DFT results

## Cu3ClI2 (Imm2)
PET-MAD-S 1.6 (machine-learned potential) results
remark: without LO-TO splitting
maximum zone-center phonon frequency (no LO-TO splitting): 223 cm-1

## Y2O2Te (I4/mmm, #139), -1% (110) biaxial strain
r2SCAN meta-GGA results
V/N: 19 Å³ per atom

## Al5N2PAs2 (R3m)
MACE-MPA-0 (machine-learned potential) results
ΔHf: -0.6 eV per atom

## MgIn2SnO6 (P-6m2)
SG4 results
V/N: 13 Å³ per atom